Calculated properties

AM05 run on Cd3Zn4O7 in R3m, neutral Cd vacancy (site 2 of 3), 42-atom cell, from the pure elements (remark: doubtful: it includes the strain energy of another functional's geometry) finished: E_f = 4.95 eV
MACE-MPA-0 (machine-learned potential) run on CsCaMnCl6 in #5, neutral Cu in an interstitial position, 27-atom cell, from the pure elements finished: E_f = -0.54 eV
DFT-LDA run on Ti3AgAl4 in P2/m, neutral Ag vacancy, 32-atom cell, from the pure elements (remark: doubtful: it includes the strain energy of another functional's geometry) finished: E_f = 1.11 eV
PET-OMat-S (machine-learned potential) run on In2B2PAs3 in #8, neutral As vacancy (next to 2 B), 32-atom cell, from the pure elements finished: E_f = 0.10 eV
optPBE-vdW run on MgNbZn2 in #123, neutral Mg-on-Nb antisite defect, 32-atom cell, from the pure elements finished: E_f = 0.21 eV
DFT-LDA run on Ag8P in #139, neutral P self-interstitial, 27-atom cell, Ag-rich (remark: doubtful: it includes the strain energy of another functional's geometry) finished: E_f = -0.83 eV
PET-MAD-S 1.6 (machine-learned potential) run on ZrNbMoIr in F-43m, neutral Mo vacancy, 32-atom cell, from the pure elements finished: E_f = 0.45 eV
PET-OMAD-S (machine-learned potential) run on Mg2Cd3S3Te2 in Cm, neutral S vacancy (site 1 of 3), 30-atom cell, from the pure elements finished: E_f = 4.20 eV
HSE06 hybrid DFT run on Ag9Zn2Ga in #123, neutral Zn vacancy, 24-atom cell, from the pure elements (remark: doubtful: it includes the strain energy of another functional's geometry) finished: E_f = 0.72 eV
N12 run on Sc2MoGa5 in #107, neutral Sc vacancy, 32-atom cell, from the pure elements (remark: doubtful: it includes the strain energy of another functional's geometry) finished: E_f = 2.25 eV
rVV10 run on NiC2N2S2 in C2/m, neutral N-on-S antisite, 42-atom cell, from the pure elements finished: E_f = 1.71 eV
r2SCAN meta-GGA run on Mg3Cd3S4Te2 in Pm, neutral Te vacancy (site 1 of 2), 48-atom cell, from the pure elements finished: E_f = 2.27 eV